Calculated properties

Ga$_{5}$Al$_{2}$P$_{3}$Sb$_{4}$ (space group R3m), under an applied pressure of 3 GPa by PET-OMAD-S+D3(BJ) (machine-learned potential) → cell volume per atom 23 A^3/atom